According to SOGGA, a (11-20)-oriented surface of LiYbPb in P-6m2 (9.7 Å film) (remark: doubtful: it includes the strain energy of another functional's geometry) has an E_surf of 0.85 J/m².
According to MACE-MPA-0 (machine-learned potential), a (11-20)-oriented surface of InGaP2 in R-3m (4.0 Å film) has an E_surf of 0.55 J/m².